Simulation summary

At the rev-vdW-DF2//r2SCAN+rVV10 level, low-quartz SiO₂(0001), initially bare with surface Si-O-Si linkages, after 2.8 O per square nanometer are each substituted with 2 Cl (periodic surface cell, 1.44 nm² in area) (remark: a rebuilt layer, which a real surface needn't reach) shows a vacuum-level shift ΔE_vac from the unmodified surface, with the slab-interior potential as reference of 0.03 eV. At the rev-vdW-DF2//r2SCAN+rVV10 level, GaN(0001), with OH on three in four of the top Ga atoms and H2O on the rest, after replacing 5.7 OH per nm² by F (1.05 nm² cell) (remark: the polar slab has an unscreened field; the starting surface has a lower form) shows a vacuum-level shift ΔE_vac from the unmodified surface, with the slab-interior potential as reference of 1.01 eV. At the r2SCAN+rVV10 level, a rearranged, otherwise clean β-Ga₂O₃(010) slab with HCl adsorbed at an areal density of 10.2 nm⁻² (periodic surface cell, 1.37 nm² in area) (remark: a rebuilt layer, which a real surface needn't reach) shows a vacuum-level shift ΔE_vac from the unmodified surface, with the slab-interior potential as reference of 0.03 eV. At the rev-vdW-DF2//r2SCAN+rVV10 level, the surface formed by adsorbing HF on bare GaAs(110) at an areal density of 4.4 nm⁻² (periodic surface cell, 1.35 nm² in area) (remark: r2SCAN+rVV10 missed its lab check on level shifts) shows a vacuum-level shift ΔE_vac from the unmodified surface, with the slab-interior potential as reference of 1.08 eV. At the rev-vdW-DF2//r2SCAN+rVV10 level, Si₀.₅Ge₀.₅(100)-(2×1) with one H per dimer atom, after substituting I for 0.8 H per nm² (periodic surface cell, 1.23 nm² in area) (remark: one random arrangement of the alloy; r2SCAN+rVV10 missed its lab check on level shifts) shows a vacuum-level shift ΔE_vac from the unmodified surface, with the slab-interior potential as reference of 0.28 eV. At the r2SCAN+rVV10 level, hydroxylated monoclinic HfO₂(001) with 7.6×10¹⁴ bridging OH/cm², after adsorbing 3.8×10¹⁴ HF/cm² (periodic surface cell, 1.05 nm² in area) shows a vacuum-level shift ΔE_vac from the unmodified surface, with the slab-interior potential as reference of 0.19 eV. According to HSE06//r2SCAN+rVV10, Si(100)-(2×1), with one H on each dimer atom, after replacing 3.4 H per nm² by F (1.18 nm² cell) (remark: r2SCAN+rVV10 missed its lab check on level shifts) has a vacuum-level shift ΔE_vac from the unmodified surface, with the slab-interior potential as reference of 0.83 eV. At the r2SCAN+rVV10 level, a rearranged form of bare β-Si3N4(0001), after replacing 2 N by 3 O at 4.0 places per nm² (periodic surface cell, 1.50 nm² in area) (remark: a rebuilt layer, which a real surface needn't reach) shows a vacuum-level shift ΔE_vac from the unmodified surface, with the slab-interior potential as reference of 0.29 eV. At the r2SCAN+rVV10 level, HF-adsorbed rutile TiO₂(110) (surface density 5.2 HF nm⁻², no preadsorbed species) (periodic surface cell, 1.15 nm² in area) (remark: a rebuilt layer, which a real surface needn't reach; sensitive to the slab's thickness) shows a vacuum-level shift ΔE_vac from the unmodified surface, with the slab-interior potential as reference of -0.07 eV. According to HSE06//r2SCAN+rVV10, initially bare bixbyite In2O3(111), after replacing 1.7 O per nm² by 2 Cl each (1.78 nm² cell) has a vacuum-level shift ΔE_vac from the unmodified surface, with the slab-interior potential as reference of 0.68 eV. According to r2SCAN+rVV10, initially bare AlN(10-10), after adsorbing 13.0 F per nm² (0.93 nm² cell) (remark: a rebuilt layer, which a real surface needn't reach; not fully relaxed) has a vacuum-level shift ΔE_vac from the unmodified surface, with the slab-interior potential as reference of 1.89 eV. According to r2SCAN+rVV10, the clean InP(110) surface after uptake of 5.4 F atoms/nm² (periodic surface cell, 1.47 nm² in area) (remark: a rebuilt layer, which a real surface needn't reach; this method missed its lab check on level shifts) has a vacuum-level shift ΔE_vac from the unmodified surface, with the slab-interior potential as reference of 0.47 eV. At the r2SCAN+rVV10 level, initially bare monoclinic ZrO2(-111), after replacing 6.8 O per nm² by S (1.33 nm² cell) shows a vacuum-level shift ΔE_vac from the unmodified surface, with the slab-interior potential as reference of 1.55 eV. At the HSE06//r2SCAN+rVV10 level, the (0001) surface of α-Al₂O₃ with 15.3 HF per nm² adsorbed on the clean surface (periodic surface cell, 1.37 nm² in area) (remark: a rebuilt layer, which a real surface needn't reach) shows a vacuum-level shift ΔE_vac from the unmodified surface, with the slab-interior potential as reference of 1.31 eV. At the r2SCAN+rVV10 level, initially bare diamond(100), with symmetric dimers (2×1), after adsorbing 11.9 F per nm² (1.01 nm² cell) (remark: r2SCAN+rVV10's magnetism here may be an artefact; this method missed its lab check on level shifts) shows a vacuum-level shift ΔE_vac from the unmodified surface, with the slab-interior potential as reference of 1.29 eV. According to rev-vdW-DF2//r2SCAN+rVV10, initially bare bixbyite Y2O3(111), after adsorbing 1.5 HF per nm² (1.94 nm² cell) has a vacuum-level shift ΔE_vac from the unmodified surface, with the slab-interior potential as reference of -0.34 eV.